rMS-RPBEl run on SrWAs3 (space group C2/m) (remark: doubtful: it includes the strain energy of another functional's geometry) finished: heat of formation = -0.18 eV atom⁻¹
MS-PBEl run on NaUSe4 (space group R-3m) (remark: doubtful: this method may have relaxed the cell to another structure than the given one) finished: heat of formation = -0.64 eV atom⁻¹
rev-vdW-DF2 run on IrSF (space group P3m1) finished: heat of formation = -0.88 eV atom⁻¹
r2SCAN run on Mg2AlO4 (space group I4/mmm) finished: heat of formation = -2.53 eV atom⁻¹
PET-OMat-S (machine-learned potential) run on NbW2Co4 (space group I4mm) finished: heat of formation = 0.18 eV atom⁻¹
PBEsol run on YTlSeTe (space group P-6m2) finished: heat of formation = -1.19 eV atom⁻¹
SCAN+rVV10 run on VSn2 (space group Fddd) (remark: doubtful: it includes the strain energy of another functional's geometry) finished: heat of formation = -0.10 eV atom⁻¹
PBEsol run on LaPdAs (space group P-6m2) finished: heat of formation = -1.25 eV atom⁻¹
PBEsol run on FeCo4Ga (space group C2/m) finished: heat of formation = -0.06 eV atom⁻¹
r2SCAN run on LiNi5 (space group Cmmm) finished: heat of formation = 0.04 eV atom⁻¹
rMS-RPBEl run on TaCoCu4 (space group F-43m) (remark: doubtful: it includes the strain energy of another functional's geometry) finished: heat of formation = 0.10 eV atom⁻¹
SCAN run on PtSe2 (space group Pa-3) (remark: doubtful: it includes the strain energy of another functional's geometry) finished: heat of formation = -0.23 eV atom⁻¹
AM05 run on La2ScAlSe6 (space group Fm-3m) (remark: doubtful: it includes the strain energy of another functional's geometry) finished: heat of formation = -1.32 eV atom⁻¹
SevenNet-l3i5 (machine-learned potential) run on SrAsF (space group Cmcm) (remark: doubtful: it relaxed to a cell whose proportions differ from the given one's by over 8%) finished: heat of formation = -2.30 eV atom⁻¹
r2SCAN run on Ga5InP4Sb2 (space group Pmm2) finished: heat of formation = -0.35 eV atom⁻¹
PET-MAD-S 1.6 (machine-learned potential) run on MgLaPt2Al2 (space group P-3m1) finished: heat of formation = -1.03 eV atom⁻¹
LDA run on Ir5Al6 (space group Immm) (remark: doubtful: it includes the strain energy of another functional's geometry) finished: heat of formation = -0.91 eV atom⁻¹
r2SCAN-L run on Cu2In (space group C2/m) finished: heat of formation = 0.06 eV atom⁻¹ [measured: Cu2In (η, P63/mmc): formation enthalpy = -24 kJ/mol]
RPA@r2SCAN run on VW (space group Pm-3m) finished: heat of formation = -0.03 eV atom⁻¹
r2SCAN run on Mg4GaSn5 (space group P4/mmm) finished: heat of formation = -0.01 eV atom⁻¹
mBEEF run on Y4LuSb5 (space group I4/m) (remark: doubtful: it includes the strain energy of another functional's geometry) finished: heat of formation = -1.24 eV atom⁻¹
HSE06 run on CsRhS2 (space group R3m) finished: heat of formation = -0.88 eV atom⁻¹
PET-OMat-S (machine-learned potential) run on Ag2CuSnS4 (space group I-42m) finished: heat of formation = -0.23 eV atom⁻¹
PBEsol run on Ta2SiGe (space group Pmc21) finished: heat of formation = -0.27 eV atom⁻¹